Calculated properties

r2SCAN+U gives triclinic Fe3Y2Ba3O12 in No. 1 an E_form of -2.6 eV per atom.

r2SCAN gives BaCo2Ga9 in P6/mmm an E_form of -0.3 eV per atom.

r2SCAN+rVV10 predicts that orthorhombic TiCu3CsS4 in No. 20 has an E_form of -1.0 eV per atom.

r2SCAN+rVV10 predicts that rhombohedral Cs3PS3 in No. 160 has an E_form of -1.2 eV per atom.

r2SCAN gives Li2YInO4 in I-4m2 an E_form of -2.5 eV per atom.

r2SCAN predicts that tetragonal Ru3W3Ti2 in No. 123 has an E_form of -0.3 eV per atom.

r2SCAN+rVV10 predicts that monoclinic InO2H2F in No. 9 has an E_form of -1.7 eV per atom.

r2SCAN gives orthorhombic IrSr3N in No. 63 (spin polarization neglected) an E_form of -0.3 eV per atom.